Crystal & System & Theory & Remark & Water coverage [H2O per nm²] \\
\hline
(101) surface of tetragonal (P42/nmc) HfO2 & indexed on the primitive cell, with water at a chemical potential of -1.0 eV from a free molecule's energy at 0 K, lowest termination found & r²SCAN+rVV10 & not checked against measurements & 6.7 \\
the (011) surface of monoclinic (P21/c) Hf0.5Zr0.5O2 & with water at a chemical potential of -1.0 eV from a free molecule's energy at 0 K, lowest termination found & r²SCAN+rVV10 & not checked against measurements & 8.0 \\
(110) surface of rock salt (Fm-3m) MgO & with water at a chemical potential of -1.5 eV from a free molecule's energy at 0 K, lowest termination found & r²SCAN+rVV10 & not checked against measurements & 10.1 \\
the (011) surface of antipolar orthorhombic (Pbca) ZrO2 & long axis a, with water at a chemical potential of -1.0 eV from a free molecule's energy at 0 K, lowest termination found & r²SCAN+rVV10 & not checked against measurements & 8.1 \\